DFT results

We ran PBEsol on GdMnSi (P4/nmm) (+0.5% biaxial strain in the (100) plane) and found that its magnetic moment per atom is 3.08 μB per atom. When unstrained GdMnSi (PbFCl type, P4/nmm) is measured, the saturation moment per atom is 1.7 μB (77 K, magnetisation).
We ran MS-PBEl on MnAl (P4/mmm) and found that its magnetic moment per atom is 1.27 μB per atom.
When Nb2CrB6 (P6/mmm) (on the lattice of V2CrB6) is calculated with PBEsol, the magnetic moment per atom is 0.11 μB per atom.
When MnCo3Ni2 (Amm2) is calculated with r2SCAN, the magnetic moment per atom is 1.71 μB per atom.
We ran HSE06 on CrMo2Zr2C5 (R3m, no. 160) (uniaxial [0001] strain of +2%) and found that its magnetic moment per atom is 0.21 μB per atom.
We ran LDA on Au2NpGe2 (I4/mmm, no. 139) (remark: not the ground state) and found that its magnetic moment per atom is 0.81 μB per atom.
When NbAl2Co (I4/mmm) (spins alternating (110) planes) is calculated with PBEsol, the magnetic moment per atom is 0.00 μB per atom.
We ran PBEsol+SOC on V2ErRb3O8 (P-3m1, no. 164) (remark: not the ground state) and found that its magnetic moment per atom is 0.20 μB per atom.